clean m-ZrO2(-111), surface Zr atom (bonded to 5 O, and to F of the adsorbate; 0.7 Å below the adsorbate-free surface's top heavy atom) beside the adsorbed product of the step WF5* → WF4* + F* (earlier: WF6 dissociates at its bond to F), coverage 0.75 × 10¹⁴ cm⁻²
functional: HSE06 ΔSCF on r²SCAN+rVV10 geometries
remark: its lab check passed, but had no case like this; its calibration, in a metal, may not carry over; the product may have lower forms; less sure for a transition metal in a compound
core-level Zr 3d5/2 binding energy (from the vacuum level of the adsorbate-free surface, calibrated to one measured line): 186.77 eV

hydroxylated monoclinic HfO2 (-111) facet with 2.3 terminal OH and 2.3 μ-OH groups per nm², Zr atom (in H2O2Zr; bonded to 2 O, and to 2 O of the surface) of the adsorbed product of the step O-H* + O-Zr(OH)3* → (O)2Zr(OH)2* + H2O (earlier: ZrCl4 binds at O-H and loses Cl as HCl, then H2O replaces the grafted group's Cl with OH, releasing HCl (three times)), coverage 0.76 × 10¹⁴ cm⁻²
functional: PBEsol ΔSCF on r²SCAN+rVV10 geometries
remark: its lab check passed, but had no case like this; its calibration, in a metal, may not carry over; the product may have lower forms; less sure for a transition metal in a compound
core-level Zr 3d5/2 binding energy (from the vacuum level of the adsorbate-free surface, calibrated to one measured line): 186.61 eV

bare W(110), Zr atom (bonded to 4 Cl, and to 4 W of the surface) of intact adsorbed ZrCl4, coverage 0.88 per nm²
functional: PBEsol ΔSCF on r²SCAN+rVV10 geometries
remark: its lab check passed, but had no case like this; partly dissociated, with a bond stretched by over 18%; its calibration, in a metal, may not carry over; less sure for a transition metal in a compound
core-level Zr 3d5/2 binding energy (from the Fermi level, calibrated to one measured line): 179.58 eV